Al$_{2}$Au$_{3}$PdZr$_{2}$ (space group P3m1, No. 156)
functional: DFT (PBEsol)
remark: without LO-TO splitting
maximum zone-center phonon frequency (no LO-TO splitting): 299 cm⁻¹

monoclinic Cu2GeS3 (space group Cc), +0.8% uniaxial strain along [001]
functional: PET-MAD-S 1.6 (machine-learned potential)
remark: without LO-TO splitting
maximum zone-center phonon frequency (no LO-TO splitting): 385 cm⁻¹

AlSrF$_{6}$ (space group Fm$\bar{3}$m, No. 225)
functional: DFT (PBEsol)
remark: without LO-TO splitting
maximum zone-center phonon frequency (no LO-TO splitting): 576 cm⁻¹

MgAuCaSi$_{2}$ (space group I$\bar{4}$m2, No. 119)
functional: rev-vdW-DF2
remark: without LO-TO splitting
maximum zone-center phonon frequency (no LO-TO splitting): 448 cm⁻¹